DFT results

99Ru Mössbauer spectroscopy of Ir$_6$Ru$_5$Mn in Cmmm, No. 65 was studied in r²SCAN, where its site-averaged isomer shift δ$_{IS}$ (rel. to Ru metal) equals -0.11 mm/s.
99Ru Mössbauer spectroscopy of TaRu$_3$Ca$_2$Ba$_6$O$_{18}$ in P3m1, No. 156 was studied in r²SCAN, where its site-averaged isomer shift δ$_{IS}$ (rel. to Ru metal) equals 0.09 mm/s.